Calculated properties

r2SCAN+U gives V6O7F5 (P1, triclinic) a minimum V–O interatomic distance of 1.75 Å and a minimum V–F interatomic distance of 2.01 Å. r2SCAN gives Sn3In2Ba (C2/m, monoclinic) a first-neighbor distance r(Sn–Sn) of 2.93 Å, a minimum In–Sn interatomic distance of 3.00 Å and a minimum Ba–Sn interatomic distance of 3.63 Å.